1. Li2PdI6, sheet: HISS calculated largest energy gap near the Fermi level 1.659 eV, calculated energy separation between the highest filled and lowest empty states 1.659 eV
2. SnGe3S2Se2 (Cm): HSE06 hybrid DFT calculated largest energy gap near the Fermi level 1.415 eV, calculated energy separation between the highest filled and lowest empty states 1.415 eV
3. Rb2PdF2Cl2 (Pmm2), cesium at the rubidium position (site 2 of 2), site fraction 1/8: HSE06 hybrid DFT (remark: doubtful) calculated largest energy gap near the Fermi level 3.538 eV
4. CsCrP2S7 (C2): M11 calculated largest energy gap near the Fermi level 7.514 eV, calculated energy separation between the highest filled and lowest empty states 7.514 eV, largest on-site spin moment 3.119 Bohr magnetons